Calculated properties

Task: estimate the GGA-PBEsol result for ReOs3 (space group P63/mmc).
Answer: K_0 428 GPa

Q: What does r²SCAN give for PtIn (space group P213)?
A: The V/N is 18.0 Å³ per atom.

Q: What does r2SCAN+rVV10 give for Nb3SbSe6 (space group P6322)?
A: The V/N is 22.7 Å³ per atom.

Task: estimate the r²SCAN result for the (11-20) surface plane of Mg2PtCu3 (space group R-3m).
Answer: surface formation energy 1.50 J/m2

Task: estimate the GGA-PBEsol result for Zr3Pt10Au2 (space group P3m1).
Answer: V/N 16.1 Å³ per atom

Task: estimate the r²SCAN result for RaAcS2 (space group R-3m) (face: (0 0 1), rich: Ra).
Answer: surface energy of the most stable (001) termination in the Ra-rich limit 0.42 J/m2 and work function of the energetically preferred (001) termination in the radium-rich limit 2.76 eV

Task: estimate the r2SCAN+rVV10 result for GaAl4N5 (space group R3m).
Answer: theoretical density 3.89 g/cm3, ΔE vs. competing phases 15 meV per atom and E_coh per atom 5.67 eV per atom

Task: estimate the HSE result for Li4Cu2AlSn2BS10 (space group P2221).
Answer: V/N 19.4 Å³ per atom